Calculated properties

When the second intermediate in the aqueous cleavage of the Si-N bond of Si(NH2)2(OH)-NHSiH3 (a cluster model of silicon nitride) by HF2⁻ (2 further explicit waters, etchant at 1 mol/L, associative path; at this point: adduct) is calculated with ωB97M-V/SMD//B3LYP-D4, the Wiberg bond order between the central Si and the leaving N is 0.58, the intrinsic atomic orbital (IAO) charge on the Si center is 1.81 e and the leaving N atom charge (IAO) is -1.16 e.

When the third transition state in the aqueous cleavage of the Si-N bond of SiF3-NHSi(NH2)3 (a cluster model of silicon nitride) by water (3 further explicit waters, in pure water, associative path; at this point: H transfer) is calculated with ωB97M-V/SMD//B3LYP-D4, the Wiberg bond order between the central Si and the leaving N is 0.63, the intrinsic atomic orbital (IAO) charge on the Si center is 1.98 e and the leaving N atom charge (IAO) is -1.11 e.

We ran ωB97M-V/SMD//B3LYP-D4 on the second intermediate (INT2) in Si-N bond cleavage by H2PO4⁻(aq) in silicon nitride represented by the cluster Si(NHSiH3)2(NH2)-NH2 (3 further explicit waters, etchant at 1 mol/L, associative path; at this point: adduct) and found that its Wiberg bond order between the central Si and the leaving N is 0.39, its intrinsic atomic orbital (IAO) charge on the Si center is 1.71 e, its leaving N atom charge (IAO) is -0.77 e and its Si-O WBO (newly formed bond) is 0.50.

We ran ωB97M-V/SMD//B3LYP-D4 on intermediate 2 of Si(NHSiH3)(NH2)2-NH2 + H2O (Si–N scission, NH3-assisted, aqueous, silicon nitride cluster model) (3 further explicit waters, etchant at 1 mol/L, associative path; at this point: adduct) and found that its Wiberg bond order between the central Si and the leaving N is 0.73, its intrinsic atomic orbital (IAO) charge on the Si center is 1.72 e, its leaving N atom charge (IAO) is -1.00 e and its Si-O WBO (newly formed bond) is 0.71.

We ran ωB97M-V/SMD//B3LYP-D4 on the sixth transition state in the aqueous cleavage of the Si-N bond of Si(NH2)2(OH)-NHSiH3 (a cluster model of silicon nitride) by OH⁻ (4 further explicit waters, etchant at 1 mol/L, associative path; at this point: Si-N breaks) and found that its Wiberg bond order between the central Si and the leaving N is 0.23, its intrinsic atomic orbital (IAO) charge on the Si center is 1.73 e and its leaving N atom charge (IAO) is -0.96 e.

We ran ωB97M-V/SMD//B3LYP-D4 on transition state 1 of Si-N bond cleavage in Si(NH2)(OH)2-NHSiH3, modelling silicon nitride, by H3PO4 with the H3O⁺ cation in water (3 further explicit waters, etchant at 1 mol/L, its parts already together, associative path; at this point: Si-O forms) and found that its Wiberg bond order between the central Si and the leaving N is 0.84, its intrinsic atomic orbital (IAO) charge on the Si center is 1.84 e, its leaving N atom charge (IAO) is -1.18 e and its Wiberg bond index of the forming Si–O bond is 0.16.

We ran ωB97M-V/SMD//B3LYP-D4 on the first intermediate of water attack on the Si-N bond of Si(NH2)3-NH2, a silicon nitride cluster model, in aqueous solution (4 further explicit waters, in pure water, associative path; at this point: adduct) and found that its Wiberg bond order between the central Si and the leaving N is 0.74, its intrinsic atomic orbital (IAO) charge on the Si center is 1.73 e, its leaving N atom charge (IAO) is -1.00 e and its Si-O WBO (newly formed bond) is 0.59.

We ran ωB97M-V/SMD//B3LYP-D4 on the fourth intermediate in the aqueous cleavage of the Si-N bond of Si(NHSiH3)2(NH2)-NHSiH3 (a cluster model of silicon nitride) by HF (3 further explicit waters, etchant at 1 mol/L, associative path; at this point: adduct) and found that its Wiberg bond order between the central Si and the leaving N is 0.40, its intrinsic atomic orbital (IAO) charge on the Si center is 1.75 e, its leaving N atom charge (IAO) is -0.95 e and its Si-F WBO (newly formed bond) is 0.45.

When the third transition state in the aqueous cleavage of the Si-N bond of Si(OH)F2-NHSiH3 (a cluster model of silicon nitride) by HO2⁻ (keeping its O-O bond) (3 further explicit waters, etchant at 1 mol/L, associative path; at this point: H transfer) is calculated with ωB97M-V/SMD//B3LYP-D4, the Wiberg bond order between the central Si and the leaving N is 0.37, the intrinsic atomic orbital (IAO) charge on the Si center is 1.92 e and the leaving N atom charge (IAO) is -0.94 e.

When the third transition state in the aqueous cleavage of the Si-N bond of SiF3-NHSi(NH2)3 (a cluster model of silicon nitride) by HF2⁻ (3 further explicit waters, etchant at 1 mol/L, associative path; at this point: H transfer) is calculated with ωB97M-V/SMD//B3LYP-D4, the Wiberg bond order between the central Si and the leaving N is 0.46, the intrinsic atomic orbital (IAO) charge on the Si center is 1.98 e and the leaving N atom charge (IAO) is -1.03 e.

We ran ωB97M-V/SMD//B3LYP-D4 on the third intermediate in the aqueous cleavage of the Si-N bond of Si(NH2)(OH)2-N(SiH3)2 (a cluster model of silicon nitride) by F⁻ with NH4⁺ (3 further explicit waters, etchant at 1 mol/L, its parts already together, associative path; at this point: adduct) and found that its Wiberg bond order between the central Si and the leaving N is 0.41, its intrinsic atomic orbital (IAO) charge on the Si center is 1.82 e, its leaving N atom charge (IAO) is -1.10 e and its Si-F WBO (newly formed bond) is 0.47.

When intermediate INT1 of aqueous-phase Si–N bond scission by H2F3⁻ in the Si3N4 model cluster Si(NH2)F2-NHSiH3 (3 further explicit waters, etchant at 1 mol/L, associative path; at this point: adduct) is calculated with ωB97M-V/SMD//B3LYP-D4, the Wiberg bond order between the central Si and the leaving N is 0.74, the intrinsic atomic orbital (IAO) charge on the Si center is 1.92 e and the leaving N atom charge (IAO) is -1.17 e.

When the second transition state in the aqueous cleavage of the Si-N bond of SiF2-NH in the ring SiF2NH(SiH2NH) (a cluster model of silicon nitride) by HF (3 further explicit waters, etchant at 1 mol/L, associative path; at this point: 2 H transfers) is calculated with ωB97M-V/SMD//B3LYP-D4, the Wiberg bond order between the central Si and the leaving N is 0.68, the intrinsic atomic orbital (IAO) charge on the Si center is 1.92 e and the leaving N atom charge (IAO) is -1.17 e.

We ran ωB97M-V/SMD//B3LYP-D4 on the third saddle point on the path by which the OH⁻ anion cleaves the Si–N bond of the silicon nitride model compound Si(NH2)2F-NHSiH3 in water (6 further explicit waters, etchant at 1 mol/L, associative path; at this point: Si-N breaks and H transfer) and found that its Wiberg bond order between the central Si and the leaving N is 0.34, its intrinsic atomic orbital (IAO) charge on the Si center is 1.80 e and its leaving N atom charge (IAO) is -0.95 e.

When the third transition state in the aqueous cleavage of the Si-N bond of Si(NH2)(OH)2-NH2 (a cluster model of silicon nitride) by HO2⁻ (keeping its O-O bond) (3 further explicit waters, etchant at 1 mol/L, associative path; at this point: Si-N breaks) is calculated with ωB97M-V/SMD//B3LYP-D4, the Wiberg bond order between the central Si and the leaving N is 0.15, the intrinsic atomic orbital (IAO) charge on the Si center is 1.80 e and the leaving N atom charge (IAO) is -0.82 e.

When the second transition state in the aqueous cleavage of the Si-N bond of Si(NHSiH3)2F-NHSiH3 (a cluster model of silicon nitride) by water (helped by acetic acid) (3 further explicit waters, etchant at 1 mol/L, associative path; at this point: H transfer) is calculated with ωB97M-V/SMD//B3LYP-D4, the Wiberg bond order between the central Si and the leaving N is 0.62, the intrinsic atomic orbital (IAO) charge on the Si center is 1.78 e and the leaving N atom charge (IAO) is -1.08 e.